Simulation summary

We ran PBEsol on K2CuCoH6 [P-3m1] and found that its cell volume per atom is 12.4 Å^3/atom.

We ran r²SCAN+D3(BJ) on Te2O2SeS [Pm] and found that its cell volume per atom is 19.6 Å^3/atom.

We ran PBEsol on Ti3Ag3Co2 [R-3m] and found that its cell volume per atom is 14.6 Å^3/atom.

When Sc2In2GaN5 [R3m] is calculated with PBEsol, the cell volume per atom is 11.4 Å^3/atom.

We ran r²SCAN on Ba2P2O5 [P4/mmm] and found that its cell volume per atom is 13.8 Å^3/atom.

When MgSnZn2O4 [Imm2] is calculated with rev-vdW-DF2, the cell volume per atom is 16.5 Å^3/atom.

When GaAl2P3 [P3m1] (+1.6% [0001] uniaxial strain) is calculated with PBEsol, the cell volume per atom is 20.5 Å^3/atom.

When SrGeSb2O8 [C2/m] is calculated with PBEsol, the cell volume per atom is 14.2 Å^3/atom.